With PBEsol+DMFT, we obtain for AlFe2 (space group I4/mmm) a largest long-lived d-shell local moment in the paramagnetic state of 1.445 μB, a largest instantaneous d-shell magnetic moment of 2.166 μB and a quasiparticle mass enhancement of 3.697.

With hybrid DFT (HSE06), we obtain for the (11-20) surface of TlPtAsO6 (space group P312) (7.6 Å film) a mean nearest-neighbour distance of 1.867 angstrom, a z_max − z_min of the slab's atomic positions of 6.917 angstrom and a minimum distance between any two atoms of 1.708 angstrom.

Calculations on gallium replacing zinc (site 1 of 5) in CuZn15 (space group P-6m2) (1 of 45 replaced) with DFT (r2SCAN) (remark: doubtful) yield a substitutional energy of 0.43 eV.

Calculations on a thin film exposing the (100) face of InPt4 (t_film ≈ 9 Å, surface ∥ parent {310}_cubic, outermost Pt → Ir) with DFT-PBEsol yield an E_vac − E_F of 4.99 eV.

Calculations on Cs2F5OSb (space group I4mm) with DFT (r2SCAN) yield a calculated bandgap of 3.97 eV.

Calculations on a thin film exposing the (100) face of Al2CaZn2 (around 8 Å in thickness) with SOGGA yield a calculated bandgap of 0.00 eV.

With hybrid DFT (HSE06), we obtain for the (110) surface plane of lutetium orthoniobate (space group C2/m) (11.3 Å thick) an electron affinity of 2.24 eV.

Calculations on the (100) surface of MoCoNi2Si5 (space group Imm2) (3.8 Å film) with DFT (LDA) (remark: doubtful: it includes the strain energy of another functional's geometry) yield a surface formation energy of 1.98 J/m^2.

Calculations on iron replacing rhodium (site 1 of 3) in B4Ir3Rh3Sc2 (space group P2/m) (1 of 6 replaced) with DFT-PBEsol yield a substitutional energy of 0.44 eV.

With r2SCAN-L, we obtain for HfTi2Te6 (space group P-31m) (remark: doubtful: it includes the strain energy of another functional's geometry) a formation energy of -0.83 eV per atom.

Calculations on AgBPt2 (space group P2_1/m) with DFT (r2SCAN) yield a lattice parameter a of 2.878 angstrom, a b of 5.594 angstrom and a cell parameter along the c axis of 7.031 angstrom.

With hybrid DFT (HSE06), we obtain for neutral indium on the barium site in Ag4Ba2InSn3 (space group P-4m2) (pure-element reservoirs, 30-atom supercell) (remark: doubtful: it includes the strain energy of another functional's geometry) an energy of formation of 2.84 eV.

With PBE0, we obtain for yttrium replacing barium in BaCaO2 (space group Pnma) (1 of 8 replaced) a calculated largest gap near E_F of 3.552 eV, a calculated energy of the lowest unoccupied state relative to the highest occupied state of 1.135 eV, a net μ_spin per cell of 1 μB and a maximum atom-resolved spin moment of 0.067 μB.

Calculations on a neutral indium vacancy defect in AuCu2In (space group I-4m2) (pure-element reservoirs, 36-atom supercell) with r2SCAN+SOC (remark: doubtful: it includes the strain energy of another functional's geometry) yield an energy of formation of 1.21 eV.

With hybrid DFT (HSE06), we obtain for a neutral tantalum vacancy defect in RuSi2Ta2 (space group C2/m) (30 atoms per supercell) a calculated energy of the lowest unoccupied state relative to the highest occupied state of 0.000 eV.

With DFT (r2SCAN), we obtain for the (001) surface plane of CaGeMg (space group Pnma) (12.4 Å thick) a VBM depth below vacuum of 2.58 eV.